DFT results

At the r²SCAN level, SnGaIrCa (Cmc21) shows an optical reflectivity R at 450 nm of 42 %, an optical reflectivity R at 550 nm of 44 %, an optical reflectivity R at 633 nm of 56 % and an optical reflectivity R at 650 nm of 58 %.
At the r²SCAN level, RhNdGe2 (Cmcm) shows an optical reflectivity R at 450 nm of 38 %, an optical reflectivity R at 550 nm of 46 %, an optical reflectivity R at 633 nm of 52 % and an optical reflectivity R at 650 nm of 52 %.
At the r²SCAN level, Ni4SrP2 (Cmmm) shows an optical reflectivity R at 450 nm of 48 %, an optical reflectivity R at 550 nm of 52 %, an optical reflectivity R at 633 nm of 53 % and an optical reflectivity R at 650 nm of 54 %.
According to r²SCAN, Ga6IrLa (P4/mmm) has an optical reflectivity R at 450 nm of 54 %, an optical reflectivity R at 550 nm of 53 %, an optical reflectivity R at 633 nm of 56 % and an optical reflectivity R at 650 nm of 57 %.
At the r²SCAN level, Y2Cu2Sb (P4/mbm) shows an optical reflectivity R at 450 nm of 48 %, an optical reflectivity R at 550 nm of 53 %, an optical reflectivity R at 633 nm of 51 % and an optical reflectivity R at 650 nm of 50 %.
According to r²SCAN, Ir3MgLa2Sb4 (P-4m2) has an optical reflectivity R at 450 nm of 42 %, an optical reflectivity R at 550 nm of 40 %, an optical reflectivity R at 633 nm of 42 % and an optical reflectivity R at 650 nm of 42 %.
At the r²SCAN level, AlPt5Si (P4/mmm) shows an optical reflectivity R at 450 nm of 61 %, an optical reflectivity R at 550 nm of 58 %, an optical reflectivity R at 633 nm of 61 % and an optical reflectivity R at 650 nm of 62 %.
At the r²SCAN level, Sr3NiIn3Ge2 (P-62m) shows an optical reflectivity R at 450 nm of 49 %, an optical reflectivity R at 550 nm of 55 %, an optical reflectivity R at 633 nm of 59 % and an optical reflectivity R at 650 nm of 59 %.